PBEsol on HSE06 geometries run on h-BN [P63/mmc], Si on B's site next to a vacancy of N, at the measured lattice, charge -1, spin 1/2, about C2 symmetry, nucleus: B with 3 N at 1.45 to 1.48 Å, 3.58 Å from the atom with the most spin finished: a_iso(¹¹B) = 0.88 MHz, b(¹¹B) (A∥ = a + 2b) = 1.46 MHz, CQ(¹¹B) = 3.27 MHz, spin density integrated over the atom's Voronoi cell = 0.020 electrons